Crystal, Space group, System, Method, Remark, Result
rhombohedral Pb2Rb2AsP, "R3m, #160", -, r2SCAN50, -, calculated lowest direct band-gap energy E_dir 2.188 eV
tetragonal TiCaO3 perovskite, -, +2.4% uniaxial strain along [100], HSE06, -, effective mass of electrons 0.79 m₀
tetragonal In4HgPd, "P4/mmm, #123", on the lattice of PdZnIn4, HSE06, -, calculated band gap 0.00 eV
orthorhombic FeSr2BaO5, "Immm, #71", no spin, SCAN+rVV10, doubtful: it includes the strain energy of another functional's geometry, relative energy vs. the run started from ferromagnetic order 1071 meV per Fe atom
orthorhombic Sn2Pb5Te7, "Immm, #71", -, r²SCAN, -, calculated band gap 0.70 eV
tetragonal CuCdAs, "I41md, #109", -, r²SCAN, -, electronic density of states near the Fermi level (within about 0.2 eV) 0.287 states/eV per atom
PtPdAuGa, P4mm, -, HSE06, -, bulk elastic modulus 175 GPa
FeCo3Ni4, Immm, +0.8% biaxial strain in the (100) plane, PBEsol, -, magnetic moment 1.24 μ_B/atom
trigonal Mo2TiS2Se4, "P3m1, #156", at 0.5 GPa, LDA, -, V/N 18.1 Å³/atom
orthorhombic CoTaS5, "Cmcm, #63", -, LDA, -, electronic density of states near the Fermi level (within about 0.4 eV) 0.727 states/eV per atom
CoNi4Al5, P3m1, -3.6% biaxial strain in the (0001) plane, EAM (force field), doubtful: it relaxed to a cell whose proportions differ from the given one's by over 8%, V/N 13.0 Å³/atom
cubic RuNbK2O6, "Fm-3m, #225", -, r²SCAN, -, cell parameter a 7.864 Å; calculated density 5.028 g/cm^3; avg. NN distance r_NN 2.116 Å